We ran optB88-vdW on RuO2 (space group Pa-3) and found that its orientation-averaged shear modulus G is 151 GPa, its isotropic Young's modulus is 386 GPa, its isotropic Poisson's ratio is 0.276, its second-order elastic constant C11 is 469 GPa, its second-order elastic constant C12 is 197 GPa and its second-order elastic constant C13 is 197 GPa.

When monoclinic Mg7Si4O16H2 (space group No. 5) is calculated with revTPSS, the orientation-averaged shear modulus G is 90.0 GPa, the isotropic Young's modulus is 222 GPa and the isotropic Poisson's ratio is 0.236.